With optB86b-vdW, we obtain for a germanium-for-nitrogen substitution (Ge_N) in Al3NP2 (space group Imm2) (1 in 9) (remark: doubtful: it includes the strain energy of another functional's geometry) a substitution energy of 4.07 eV.
With r2SCAN+rVV10, we obtain for a nickel-for-platinum substitution (Ni_Pt) (next to 1 Mg and 11 Pt) in MgPt8 (space group I4/mmm) (1 in 24) (remark: doubtful: it includes the strain energy of another functional's geometry) a substitution energy of 0.30 eV.
Calculations on a silicon-for-oxygen substitution (Si_O) in corundum-type titanium(III) oxide (space group R-3c) (1 in 24) with MACE-MPA-0 (machine-learned potential) yield a substitution energy of 7.88 eV.
Calculations on Hf substituting for W in Nb4WC2N3 (space group P-6m2) (1 in 4) with r2SCAN (remark: doubtful) yield a substitution energy of -2.73 eV.